Calculations on Ni4Cu (space group Immm) with r2SCAN yield a Vzz at the Cu nucleus of 0.53 ×10²¹ V/m², an asymmetry parameter of the electric field gradient at Cu of 0.70, a magnitude of e²qQ/h at the Cu site of 2.81 MHz and a highest Cu NQR frequency of 1.51 MHz.